DFT results

compound & symmetry & theory & result & measured \\
\hline
cubic AlCoRuTi & F$\bar{4}$3m & r2SCAN meta-GGA & mean linear thermal expansion at 300 K in the full quasi-harmonic approximation by r2SCAN 7.1 10⁻⁶/K; share of the positive part of the expansion at 300 K that modes with a negative Grüneisen parameter cancel, by r2SCAN 0.00 % & - \\
Ta2CoB2 & P4/mbm & r2SCAN meta-GGA & density 13.16 g/cm³; energy above competing phases 18 meV/atom; cohesive energy 7.31 eV/atom; states at Fermi level 0.31 per eV per atom & - \\
tetragonal Al$_2$CS & I$\bar{4}$2d & r2SCAN meta-GGA & volume 15 Å³ per atom & - \\
triclinic O$_8$SnZr$_3$ & P1 & r2SCAN meta-GGA & shear modulus 86 GPa; Young's modulus 226 GPa & - \\
tetragonal GeIn$_2$Se (211) surface & I$\bar{4}$2d & r2SCAN meta-GGA & surface energy 0.5 J/m² & - \\
triclinic CuGd$_3$O$_6$ & P$\bar{1}$ & r2SCAN+U & bulk modulus 138 GPa & - \\
Na2Te & Fm-3m & r2SCAN+rVV10 & density 3.04 g/cm³; energy above competing phases -202 meV/atom; cohesive energy 2.69 eV/atom & density = 2.9 g/cm³, cohesive energy = 2.52 eV per atom (heats of formation) \\
trigonal Bi$_2$Sr$_2$Te$_5$ & P$\bar{3}$m1 & r2SCAN+rVV10 & volume 36 Å³ per atom & - \\
hexagonal KPZn & P6$_3$/mmc & LAK & density 3.05 g/cm³; energy above competing phases -121 meV/atom & - \\
monoclinic B$_4$Mn$_3$W & Pm & r2SCAN meta-GGA & largest atomic moment 2.54 μB; magnetisation 1.15 T; size of the spin polarisation at Fermi level 9 %; lead of parallel spins over the best other order 75 meV per magnetic atom & - \\
orthorhombic silicon diselenide (SiSe$_2$) & Ibam & diffusion Monte Carlo on cohesion (with LDA's fixed nodes) & cohesive energy by diffusion Monte Carlo 3.78 eV per atom & SiSe2 (phase not stated): cohesive energy = 3.61 eV per atom (heats of formation) \\
monoclinic S$_4$Sn$_3$ & C2/m & HSE06 hybrid DFT & theoretical band gap 0.7 eV & - \\
monoclinic Ba$_3$MoO$_6$ & P2$_1$/c & r2SCAN meta-GGA & bulk modulus 103 GPa & - \\
cubic EuIr$_4$Sm & F$\bar{4}$3m & r2SCAN meta-GGA & volume 18 Å³ per atom & - \\
tetragonal Ag$_2$BeSe$_4$Sn & I$\bar{4}$ & r2SCAN meta-GGA & volume 24 Å³ per atom & - \\
hexagonal N$_2$SZr$_2$ & P6$_3$/mmc & r2SCAN+rVV10 & shear modulus 80 GPa; Young's modulus 207 GPa & - \\